Calculated properties

Crystal & Space group & Case & Method & Remark & Result \\
\hline
CaHg3 & P6_3/mmc, #194 & - & r2SCAN meta-GGA & - & crystallographic density D_x 10.89 g/cm3; E_compound − E_competing phases -27 meV atom⁻¹; crystal binding energy relative to isolated atoms 1.30 eV/atom; density of states at the Fermi level 0.42 per eV per atom \\
SrAlGeF & P3m1 & (01-12) surface & r2SCAN meta-GGA & - & surface energy σ 0.84 J m⁻² \\
Al2O2Tm5 (010) surface & Imma, #74 & - & r2SCAN meta-GGA & - & surface energy σ 1.03 J m⁻² \\
C3HfZr2 & P-3m1, #164 & - & r2SCAN meta-GGA & - & minimum over directions of the r2SCAN phonon-limited resistivity ρ at room temperature 16.13 uOhm cm; ρ_max/ρ_min over crystal directions in r2SCAN 1.01; ρ_ph(77 K) from Ziman's formula with r2SCAN 0.93 uOhm cm; temperature coefficient of resistivity (TCR) due to electron-phonon scattering at room temperature, calculated with r2SCAN 0.507 % per K; Drude momentum relaxation time at room temperature calculated with r²SCAN 26.6 fs; intraband plasma energy at the r2SCAN level 3.37 eV \\
Fe4GeAs3 & R3 & - & r2SCAN meta-GGA & the magnetic order is undecided & maximum local magnetic moment 2.84 μB; saturation magnetization 1.06 T; absolute DOS spin polarization at E_F 19 %; energy of the lowest non-ferromagnetic order relative to the ferromagnetic state -50 meV per magnetic atom \\
Cu3FeNa4O8 & P2/m, #10 & - & r²SCAN+U & the magnetic order is undecided & maximum local magnetic moment 3.18 μB; saturation magnetization 0.01 T; absolute DOS spin polarization at E_F 53 %; energy of the lowest non-ferromagnetic order relative to the ferromagnetic state -1 meV per magnetic atom \\
Sc7Ir2Te2 & Imm2 & - & DFT (PBEsol) & - & shear modulus G 36 GPa; E 96 GPa \\
GaS3Si & P-31m, #162 & - & r²SCAN+rVV10 & - & magnetic moment 0.00 μB/atom \\
LiNO3 & R-3c & - & r²SCANh & - & computed band gap 4.78 eV \\
In2SnTi5 & I4/mmm, #139 & - & r2SCAN meta-GGA & - & V/N 18.6 Å³ per atom \\
Ta5W2 & I4/mmm, #139 & spin-orbit: if heavy & the bands' velocities (r²SCAN, with PBEsol's spin-orbit correction) & - & unscreened free-carrier plasma energy (r2SCAN meta-GGA, any SOC correction included) 6.92 eV \\
C36 MgNi2 & - & - & r²SCAN+rVV10 & - & crystallographic density D_x 6.19 g/cm3; E_compound − E_competing phases -67 meV atom⁻¹; crystal binding energy relative to isolated atoms 4.03 eV/atom; density of states at the Fermi level 0.75 per eV per atom \\
ordered In1.5Al0.5Cl3 (310) surface & Cmc2_1, #36 & - & r²SCAN+rVV10 & - & surface energy σ 0.14 J m⁻² \\
Mg3Rh4Ta & Pmmm, #47 & - & r2SCAN meta-GGA & - & magnetic moment 0.00 μB/atom \\
Ba2CuIrO6 & I4/m & - & r2SCAN meta-GGA & - & maximum local magnetic moment 1.09 μB; saturation magnetization 0.00 T; energy of the lowest non-ferromagnetic order relative to the ferromagnetic state -17 meV per magnetic atom \\
RbSbTeO6 & Imma & (013) surface & r2SCAN meta-GGA & may be polar & surface energy σ 1.24 J m⁻² \\